With PBEsol ΔSCF on r²SCAN+rVV10 geometries, we obtain for a C atom (in a molecule with no bond to the surface; bonded to O and 2 C) of intact adsorbed acetone on Si(100)-(2×1), with one OH and one H on each dimer, and every OH on the same side of the row (coverage 0.85 per nm²) (remark: not checked against measurements; the surface is metastable, as it has a lower form; at best metastable, as a reacted form is lower; less sure, as electrons probably drifted into a level that the hole pulls down; a charge-transfer final state, so the main line may lie higher) a core-level C 1s binding-energy shift (relative to C bonded to O and 2 C in gaseous acetone) of -1.98 eV.
Calculations on Si2Cl6* dissociating to SiCl2SiCl3* + Cl* on Ni/Si-terminated NiSi(111) at 1.9 Me-amd/nm² (1.54 nm² cell, Me-amd: N,N'-dimethylacetamidinate) with r²SCAN+rVV10//rev-vdW-DF2 (remark: the same calculation in rev-vdW-DF2 missed its lab check on clean surfaces' barriers; the search may have missed a lower arrangement of the layer) yield an activation barrier from the adsorbed reactant of 0.73 eV and an energy of the transition state relative to the gas-phase reactant of 0.01 eV.
With r²SCAN+rVV10, we obtain for single Zr atom on freestanding 1T-PtS2 monolayer with two S vacancies at nearest sites on opposite faces (remark: not checked against measurements; may not be converged; the empty opening is metastable; a trap on the path costs more to leave; leaving the opening costs more) a barrier to pass through the sheet from where it lands of 0.16 eV.
Calculations on an O atom (bonded to 1 In and 2 Ga; 2.70 Å from the defect) at interstitial H (charge -1; as H on metal; nearest metals In at 1.8 Å, Ga at 2.3 Å, Ga at 2.5 Å, In at 3.0 Å and In at 3.1 Å) in non-crystalline In-Ga oxide of metal composition In:Ga = 1:2 with r²SCAN (remark: not checked against measurements; a learned potential made the glass; usually not the lowest form at this charge; without the cell's charged background, about 0.2 eV higher per unit of positive charge; with the core hole its sign may differ) yield an initial-state O 1s binding-energy shift (relative to its element's mean in the defect-free film) of -0.43 eV and an initial-state O 1s binding-energy shift (relative to the same atom without the defect) of -0.07 eV.
Calculations on the reaction Al(CH3)3* → Al(CH3)2* + CH3* on Al/Ir-terminated IrAl(110) precovered with 9.8 F per nm² (supercell area of 1.02 nm²) with RPBE//rev-vdW-DF2 (remark: the surface itself rearranges; the layer rearranges into a higher form than its reference, and a lower one may exist; an adsorbed state may be short-lived; it may split as it lands; the layer has a lower arrangement that the search missed; the search may have missed a lower arrangement of the layer; may include a further rebuilding of the surface; an earlier saddle may be higher) yield an activation barrier from the adsorbed reactant of 0.15 eV.
Calculations on Mn substituting for Co at the coincidence interface of Si-terminated CoSi2(111) with Ru(0001) (one solute atom per 0.86 nm², matched at 7:13 surface cells, rotated by 5.2°, Ru strained by 2% and 2%) with RPBE (remark: the same calculation in r2SCAN missed its lab check; an idealized interface, with no sites tried inside the Ru; the conductor would break within itself first) yield a Rice-Wang change in the work of separation per solute atom (negative if embrittling) (solute on the CoSi2 fracture surface) of 0.62 eV.
Calculations on the reaction Zr(cyclo[CCHCHCHCH])Cl3* → ZrCl3* + cyclo[CCHCHCHCH]* on Si-terminated ZrSi2(021) (axes c < a < b) with optB88-vdW//rev-vdW-DF2 (remark: this method puts whole depositions too far uphill) yield a reaction energy (each species adsorbed separately) of -0.18 eV.
Calculations on a single W atom inserted into an amorphous SiCN:H network with 39 at.% H (ensemble mean over amorphous models, lowest-energy site in each) with r²SCAN+rVV10 on r²SCAN geometries (remark: not checked against measurements; the glass is a bond-switching model; inside a band) yield a transition level above valence band (+3/+2) of -0.62 eV.
With optB88-vdW//rev-vdW-DF2, we obtain for cyclo-CCCHCH(O)CH adsorbed on Ir(100) (remark: the same calculation in rev-vdW-DF2 missed its lab check) a formation energy (against H2O(g), CH4(g) and H2(g)) of 5.57 eV.
Calculations on Si-site Hg in 4H-SiC (4H polytype, charge +1, spin 3/2, on the hexagonal site of Si, about C3v symmetry, nucleus: Si with 4 C at 1.86 to 1.89 Å, 1.86 Å from the atom with the most spin, mean of 6 alike) with HSE06 yield a net spin on the atom (in its Voronoi cell) of 0.009 electrons, a net s spin on the atom (in its PAW sphere) of -0.002 electrons, a net p spin on the atom (in its PAW sphere) of -0.004 electrons and a net d spin on the atom (in its PAW sphere) of 0.010 electrons.
With r²SCAN+rVV10, we obtain for an F atom (bonded to Si; one of 2 alike) of intact adsorbed SiF2 on silanol-terminated α-quartz SiO2(0001) slab (geminal SiOH: 9.7 nm⁻²) (surface concentration Γ = 0.70 nm⁻²) a bond length F-Si of 1.64 Å and a height above the adsorbate-free surface's top heavy atom of 1.5 Å.
Calculations on polar orthorhombic (Pca21) HfO2 with Al on 6.25% of the cation sites and W on 3.12% of the cation sites (stress-free boundary conditions, one quasirandom Hf29Al2WO64 simulation cell, whole-cell polarization switching that swaps polar and spacer layers) with HSE06 on r²SCAN+rVV10 geometries (remark: not checked against measurements; may be too low, as this method's own top may lie elsewhere) yield a switching barrier of 7.0 meV per formula unit.